* CsRbAuCl [R3m]: r2SCAN+D3(BJ) computed band gap 3.15 eV
* As3Ga2In2P [Pm], Se_P center, 1 out of 4: r2SCAN a 5.820 Å, b-axis lattice constant 4.171 Å, cell parameter along the c axis 8.311 Å, mean dopant-site bond length (CN = 4) 2.635 Å, relative variation of the volume per atom 1.836 %
* PdTaTe5 [Cmcm]: r2SCAN+D3(BJ) volume per atom 27.8 A^3/atom
* Pt2RuSi6Zr6 [Immm]: vdW-DF2 (remark: doubtful: it includes the strain energy of another functional's geometry) ΔH_mix relative to Zr2RuSi2 (Immm) and Zr2PtSi2 (Immm) 4.872 meV atom⁻¹